formula; space group; method; result
C8H12BGaIN4S2; C2/m; r2SCAN+rVV10; "nearest neighbours (C–H) 1.08 Å; nearest neighbours (B–H) 1.20 Å; nearest neighbours (C–N) 1.35 Å; nearest neighbours (C–S) 1.73 Å; nearest neighbours (Ga–S) 2.32 Å; nearest neighbours (Ga–I) 2.61 Å"
HfTaSn; I4/mmm; r²SCAN; "nearest neighbours (Ta–Ta) 2.87 Å; nearest neighbours (Hf–Sn) 2.90 Å"
TiCoRuZn; P4mm; r²SCAN; "nearest neighbours (Co–Zn) 2.52 Å; nearest neighbours (Ti–Ru) 2.58 Å"
Tl3Cu2O4; C2/c; r²SCAN; "nearest neighbours (Cu–O) 1.88 Å; nearest neighbours (Tl–O) 2.48 Å"
Pt4Cu3Ga2; C2/m; r²SCAN; "nearest neighbours (Cu–Cu) 2.49 Å; nearest neighbours (Cu–Ga) 2.53 Å; nearest neighbours (Pt–Ga) 2.57 Å; nearest neighbours (Pt–Cu) 2.60 Å"
Tl3Er2TmS6; C2/m; r2SCAN+rVV10; "nearest neighbours (Tm–S) 2.70 Å; nearest neighbours (Er–S) 2.71 Å; nearest neighbours (Tl–S) 3.20 Å"
Co3Ge; Pm-3m; r²SCAN; "nearest neighbours (Co–Co) 2.54 Å; nearest neighbours (Co–Ge) 2.54 Å"
La2Zn5In3; Ibam; r²SCAN; "nearest neighbours (Zn–Zn) 2.53 Å; nearest neighbours (Zn–In) 2.60 Å; nearest neighbours (La–Zn) 3.30 Å"
FrGa3I8; C2/m; r2SCAN+rVV10; "nearest neighbours (Ga–I) 2.54 Å; nearest neighbours (Fr–I) 3.89 Å"
NaCd2AlF8; Cmmm; r²SCAN; "nearest neighbours (Al–F) 1.80 Å; nearest neighbours (Na–F) 2.12 Å; nearest neighbours (Cd–F) 2.18 Å"
Hf2Fe9Al8; R-3m; r²SCAN; "nearest neighbours (Fe–Fe) 2.43 Å; nearest neighbours (Fe–Al) 2.49 Å; nearest neighbours (Hf–Fe) 2.90 Å"
Y3Sb; P42/n; r2SCAN+rVV10; nearest neighbours (Y–Sb) 3.12 Å
Ca2CoSn8; P4/mmm; r²SCAN; "nearest neighbours (Co–Sn) 2.74 Å; nearest neighbours (Sn–Sn) 2.94 Å; nearest neighbours (Ca–Sn) 3.27 Å"
Ba2Pt4GaGe3; P-4m2; r²SCAN; "nearest neighbours (Pt–Ge) 2.57 Å; nearest neighbours (Pt–Ga) 2.58 Å; nearest neighbours (Ba–Ga) 3.40 Å"
Ca3RhZn; Pmmn; r²SCAN; "nearest neighbours (Rh–Zn) 2.46 Å; nearest neighbours (Ca–Rh) 2.91 Å"
Sr2Mn12P7; P-6; r²SCAN; "nearest neighbours (Mn–P) 2.33 Å; nearest neighbours (Sr–P) 3.04 Å"